otherwise adsorbate-free InN(10-10) surface, reaction H2(g) + C2H5* → H* + C2H6(g) (exchange with a surface group; the molecule's H atom bonds to the surface group's C atom, and the rest of the molecule stays on the surface) at a surface In atom, next to an H-covered N atom, in-plane cell area 1.61 nm² by r2SCAN+rVV10 -> TS distance between the H and C atoms that become bonded 1.48 Å, d(H–H) at the TS (bond cleaved) 0.99 Å, transition-state interatomic distance of the In–C bond broken in the reaction 2.36 Å, lower bound on ν‡ (imaginary mode, absolute value) 997 cm^-1
a-SiO2 surface, OH coverage 4.1 nm⁻², reaction O-H* + O-Mn(C5H5)* → (O)2Mn* + CpH (later ligand exchange; following O-H* + MnCp2 → O-Mn(C5H5)* + CpH; the grafted Mn is bonded to one O and one OH of the surface), in-plane supercell area 1.45 nm² by r2SCAN+rVV10 (remark: one patch of a glass that a learned potential made) -> TS distance between the H and C atoms that become bonded 1.37 Å, transition-state interatomic distance of the O–H bond broken in the reaction 1.29 Å, TS bond length r(Mn–C), shortest of 5 bonds broken in the reaction 2.34 Å, TS bond length r(Mn–C), longest of 5 bonds broken in the reaction 2.92 Å, lower bound on ν‡ (imaginary mode, absolute value) 1130 cm^-1
β-Si3N4(0001) surface with 6.0 NH2/nm² and 6.0 NH/nm², reaction N-H* + InEt3 → N-InEt2* + C2H6 (first ligand exchange), A_cell = 1.50 nm² by r2SCAN+rVV10 -> saddle-point distance R(H···C) of the bond formed in the reaction 1.44 Å, saddle-point distance R(In···N) of the bond formed in the reaction 2.24 Å, saddle-point distance R(N···H) of the bond broken in the reaction 1.33 Å, saddle-point distance R(In···C) of the bond broken in the reaction 2.48 Å, imaginary wavenumber of the transition state (lower limit) 1476 cm^-1
Si(100)-(2×1), with one H on each dimer atom, reaction Si-H* + Al(iBu)3 → Si-Al(iBu)2* + isobutane (ligand exchange on a hydrogen-ended surface), 1.18 nm² cell by r2SCAN+rVV10 (remark: crowded by its periodic images) -> saddle-point distance R(H···C) of the bond formed in the reaction 1.61 Å, saddle-point distance R(Al···Si) of the bond formed in the reaction 2.69 Å, saddle-point distance R(Si···H) of the bond broken in the reaction 1.84 Å, saddle-point distance R(Al···C) of the bond broken in the reaction 2.14 Å, imaginary wavenumber of the transition state (lower limit) 1065 cm^-1
hydroxylated monoclinic HfO2(-111) with 2.3 terminal and 2.3 bridging OH/nm², reaction O-H* + CoCp2 → O-Co(C5H5)* + CpH (first ligand exchange), in-plane supercell area 1.31 nm² by r2SCAN+rVV10 -> TS distance between the H and C atoms that become bonded 1.35 Å, TS distance between the Co and O atoms that become bonded 1.88 Å, transition-state interatomic distance of the O–H bond broken in the reaction 1.31 Å, TS bond length r(Co–C), shortest of 5 bonds broken in the reaction 2.17 Å, TS bond length r(Co–C), longest of 5 bonds broken in the reaction 3.69 Å, lower bound on ν‡ (imaginary mode, absolute value) 1008 cm^-1